First-principles data

- C₄F₆ in R3̄m: rVV10 calculated smallest direct gap 5.823 eV
- YAl₃N₄ in R3m: vdW-DF calculated smallest direct gap 2.857 eV
- Y₂OS₂ in P4/nmm, on the lattice of Bi2OS2: HISS calculated smallest direct gap 1.279 eV, harmonic mean of the directional hole effective masses 1.018 m₀
- AgCN in R3m, +1% biaxial strain in the (11-20) plane: GLLB-SC calculated smallest direct gap 6.659 eV
- MgCd₂Zn₄Te₇ in R3m, +1.5% biaxial strain in the (0001) plane, other dimensions held: BEEF-vdW calculated smallest direct gap 0.819 eV
- Fe4Si3Ge3 in C222, -1.5% uniaxial strain along [001]: HSE06 calculated smallest direct gap 0.714 eV
- KLaO₂ in P6₃/mmc: PBEsol calculated smallest direct gap 3.812 eV
- HfSiC₂ in P3m1: HSE06@PBE calculated smallest direct gap 1.633 eV
- C₆H₃I₂NTe₃ in P1̄: HSE06+D3(BJ) (remark: doubtful) calculated smallest direct gap 0.339 eV
- SrCdS2O8 in R-3: PBEsol+D3(BJ) calculated smallest direct gap 4.617 eV
- MgBe₃Se₄ in P4̄3m, -3% biaxial strain in the (001) plane: rSCAN calculated smallest direct gap 2.956 eV
- Ga₂SeSTe in Cc, +4.5% shear strain between [010] and [001]: PBEsol calculated smallest direct gap 1.714 eV